First-principles data

With r²SCAN + transition-state theory with r²SCAN vibrations, we obtain for Rh2Si (Pnma) (0.2 at.% excess Si) (remark: this method missed its lab check on diffusion in compounds; a lower path may exist) an E<sub>a</sub>(Rh, ∥ c, 300 °C) for net transport, non-tracer of 1.39 eV, a log10 D_Rh (cm²/s) at 100 °C, ∥ c, net transport, not tracer of -24.1, a log10 D_Rh (cm²/s) at 300 °C, ∥ c, net transport, not tracer of -17.4, a log10 D_Rh (cm²/s) at 400 °C, ∥ c, net transport, not tracer of -15.6, a pre-exponential factor of the net-transport (non-tracer) diffusion coefficient of Rh along the c axis of 7e-06 cm²/s and an activation volume for net-transport (non-tracer) diffusion of Rh along the c axis of 0.84 atomic volumes.